Calculated properties

SrCr<sub>2</sub>O<sub>4</sub> in P2<sub>1</sub>/m by r²SCAN+U => electron effective mass 1.10 m_e
La<sub>8</sub>CoRh<sub>2</sub>Pt in P2/m by r2SCAN meta-GGA => field gradient Vzz (Co) -8.27 ×10²¹ V/m², field gradient's asymmetry (Co) 0.32, quadrupole coupling size (Co) 84.0 MHz, highest NQR line (Co) 17.8 MHz, field gradient Vzz (Rh) -11.6 ×10²¹ V/m², field gradient's asymmetry (Rh) 0.84
hexagonal plutonium trihydride in P6<sub>3</sub>/mmc by r2SCAN meta-GGA => volume 10 Å³/atom
Sc<sub>2</sub>NiGa<sub>3</sub> in Cm by r2SCAN meta-GGA => mean Bader charge (Sc) 1.53 e, mean Bader charge (Ni) -0.97 e, mean Bader charge (Ga) -0.70 e
Co<sub>5</sub>Ni in P-62m by r2SCAN meta-GGA => bulk modulus 229 GPa
AgPbH<sub>2</sub>Cl<sub>8</sub> in P-1 by r²SCAN+rVV10 => hole mass (at 3° from [110]) 3.9 m_e, hole mass (at 22° from c) 18 m_e, hole mass (at 18° from [1−11]) 29 m_e
BaPuO<sub>2</sub> in R-3m by r²SCAN+U => plasma frequency 3.33 eV, rms Fermi velocity 4.93 ×10⁵ m/s, resistivity times mean free path 22.8 ×10⁻¹⁶ Ω m², lowest plasma frequency 2.43 eV, highest plasma frequency 3.70 eV, resistivity times mean free path along best axis 18.9 ×10⁻¹⁶ Ω m²
Li5AmO6 in C2/m by r2SCAN meta-GGA => energy above hull 9 meV/atom, cohesive energy 4.37 eV/atom, density 5.52 g/cm³, formation energy with spin-orbit coupling -2.195 eV/atom
Ca<sub>2</sub>Pd<sub>4</sub>GeSb<sub>3</sub> in P-4m2 by r2SCAN meta-GGA => permittivity at 633 nm (ε1) -8.1, permittivity at 633 nm (ε2) 8.6
Ac<sub>4</sub>SiS<sub>3</sub> in I4/mmm by r²SCAN+rVV10 => unscreened plasma energy of free electrons 3.91 eV, least unscreened plasma energy over polarisations 3.57 eV, lowest plasmon 12.29 eV, sunlight absorbed by an opaque piece 59 %, daylight through a 10 nm film 62 %, width of hyperbolic range 0.00 eV
Ni<sub>6</sub>IrPd in P4/mmm by r2SCAN meta-GGA => electrons per atom (filled shells, Ni 3d) 8.7, band centre from the Fermi level (filled shells, Ni 3d) -2.28 eV, electrons per atom (filled shells, Ir 5d) 8.1, band centre from the Fermi level (filled shells, Ir 5d) -3.50 eV, electrons per atom (filled shells, Pd 4d) 9.4, band centre from the Fermi level (filled shells, Pd 4d) -3.53 eV
La<sub>8</sub>AuIn<sub>2</sub> in C2/m by r2SCAN meta-GGA => nearest neighbours (La–Au) 3.11 Å, nearest neighbours (La–La) 3.23 Å, nearest neighbours (La–In) 3.36 Å
Ga<sub>4</sub>AlSb<sub>5</sub> in R3m by r²SCAN+rVV10 => formation energy -0.2 eV/atom
BiMnSbO6 in P42nm by r²SCAN+U => electrons per atom (filled shells, Bi 6s) 1.2, band centre from the Fermi level (filled shells, Bi 6s) -9.99 eV, electrons per atom (filled shells, Bi 6p) 1.1, band centre from the Fermi level (filled shells, Bi 6p) -5.68 eV, electrons per atom (filled shells, Mn 3d) 5.0, band centre from the Fermi level (filled shells, Mn 3d) -3.48 eV
Li<sub>2</sub>Mn<sub>3</sub>RhO<sub>8</sub> in C2/m by r²SCAN+U shifted to the HSE06 gap => refractive index at long wavelengths 2.32, electronic permittivity 5.37, refractive index at 589 nm 2.48, birefringence at long wavelengths 0.098, birefringence at 589 nm 0.126, onset of direct absorption at 1 per μm 2.47 eV
Ni3Pd3Se8 in R-3m by r2SCAN meta-GGA => volume 19 Å³/atom